DFT results

r2SCAN+rVV10 predicts that RbAgBi2Br8 (space group P-1) has an area-normalized exfoliation energy of 10.0 meV Å⁻², an E_exfol/atom of 57 meV/atom, a monolayer ionization potential of 6.61 eV and an electron affinity of an isolated layer of 4.58 eV.